Calculated properties

With r²SCAN, we obtain for Sr2ZnSeO6 (space group No. 225) a me* of 0.22 m_0.
Calculations on a 2D slab of HfNAt (space group No. 59) (N = 2 layers) with r²SCAN+D3(BJ) yield a me* of 0.27 m_0.
With GGA-PBEsol, we obtain for ordered Sn0.5Ge0.5Se2 (space group No. 1) a me* of 0.46 m_0.
With HSE, we obtain for MgCd5Hg2Se8 (space group No. 8) a me* of 0.09 m_0.
Calculations on Cd8Mg2SeSTe8 (space group No. 1) with r²SCAN yield a me* of 0.12 m_0.
Calculations on Sc3AlAs4S16 (space group No. 82) with r²SCAN+D3(BJ)-ATM yield a me* of 0.81 m_0.
Calculations on Zn3Cd3S2SeTe3 (space group Cm) with OFR2 yield a me* of 0.11 m_0.
With WC, we obtain for LuSbO4 (space group No. 125) a me* of 0.31 m_0.
Calculations on a 2D slab of HfS2 (space group No. 166) (N = 3 layers) with rVV10 yield a me* of 0.43 m_0.
With GGA-PBEsol, we obtain for Sc2GeO5 (space group I41/amd) a me* of 0.61 m_0.
Calculations on Li2TlAsSeS3 (space group Cm) with GGA-PBEsol yield a me* of 1.09 m_0.
Calculations on a 2D slab of AlSiTe (space group No. 166) (1-layer) with HISS+SOC yield a me* of 0.51 m_0.
Calculations on Pb2SrCaTe4 (space group No. 10) with LDA yield a me* of 0.18 m_0.
Calculations on CdAt2 (space group No. 43) with HSE yield a me* of 0.24 m_0.
With GAM, we obtain for CsHgBrI2 (space group No. 11) a me* of 0.41 m_0.
Calculations on MgAc2O4 (space group No. 139) with HSE yield a me* of 0.46 m_0.
Calculations on Cs2Al2P2S (space group C2/m) with TM yield a me* of 0.42 m_0.
With TASK, we obtain for SrCuInS3 (space group No. 11) (remark: doubtful) a me* of 1.12 m_0.
With HISS+SOC, we obtain for a 2D slab of ordered MoSe1.5Te0.5 (space group No. 12) (N = 2 layers) a me* of 0.58 m_0.
With LDA, we obtain for Cu2SiSSe2 (space group No. 36) a me* of 0.15 m_0.
With r²SCAN, we obtain for ordered CdS0.6Te0.4 (space group No. 44) a me* of 0.11 m_0.
Calculations on a 2D slab of Pb5S2I6 (space group No. 12) (N = 2 layers) with r²SCAN+rVV10 yield a me* of 0.39 m_0.
Calculations on a 2D slab of HgSe (space group No. 62) (N = 2 layers) with HSE06+D3 yield a me* of 0.23 m_0.
Calculations on a 2D slab of SrH2S2 (space group No. 164) (N = 2 layers) with LDA yield a me* of 0.38 m_0.
Calculations on ZnCdHg2S3Se (space group Pm) with r²SCAN yield a me* of 0.07 m_0.
With r²SCAN, we obtain for Lu8O8H3F5 (space group R3m) a me* of 1.66 m_0.
With GGA-PBEsol, we obtain for Pb3Hg3SeTeS4 (space group Cm) a me* of 0.25 m_0.
With LDA, we obtain for a 2D slab of Hf3TiS5Se3 (space group No. 8) (N = 2 layers) a me* of 0.48 m_0.
With GGA-PBEsol, we obtain for Hg2SO4 (space group No. 13) a me* of 0.36 m_0.
Calculations on Na2Li2PbSb2 (space group No. 166) with GGA-PBEsol (remark: doubtful) yield a me* of 0.18 m_0.
Calculations on CsBrF6 (space group No. 166) with HSE (remark: doubtful) yield a me* of 2.66 m_0.
Calculations on MgMn2Cl6 (space group No. 12) with vdW-DF2 (remark: not the ground state; doubtful) yield a me* of 2.32 m_0.